| Formula | Symmetry | Functional | Result |
|---|---|---|---|
| KCdPO4 | I-4 | MACE-MPA-0+D3(BJ) (machine-learned potential) | enthalpy of formation -2.2 eV per atom |
| Cs2PtCl2Br2 | Pmm2 | DFT (r2SCAN) | lowest zone-center optical phonon frequency (negative if imaginary) 51.13 cm-1; direction-averaged optical dielectric constant 2.654; n_avg (long-wavelength limit, mean over directions) 1.629 |